Computed values

[PBE] VP2O7 (space group P-1): formation energy = -2.1 eV per atom
[r²SCAN] Bi2PbSr4Rb2 (space group I4/mmm): formation energy = -0.8 eV per atom
[r²SCAN] ULaBa2O6 (space group P21/c): formation energy = -3.5 eV per atom
[PBE] L12 Ti3Al (space group Pm-3m): formation energy = -0.3 eV per atom [expt.: Ti3Al (ε): formation enthalpy = -110 kJ/mol]
[PBE] InAg5Tm2 (space group R-3m), spin-unpolarized: formation energy = -0.3 eV per atom
[r²SCAN] Ga5AuBa5 (space group P-6m2): formation energy = -0.5 eV per atom
[PBE] cubic Laves phase W2Zr: formation energy = -0.1 eV per atom
[r²SCAN] RhNi4La (space group Cmmm): formation energy = -0.3 eV per atom
[r²SCAN] Co9Fe8Th2 (space group R-3m): formation energy = -0.1 eV per atom
[r2SCAN+rVV10] Cd2TeI2 (space group P3m1): formation energy = -0.5 eV per atom
[r²SCAN] Al2SiO2N2 (space group Pm): formation energy = -2.2 eV per atom
[r²SCAN] RuMg7Gd2 (space group P4/mmm): formation energy = -0.1 eV per atom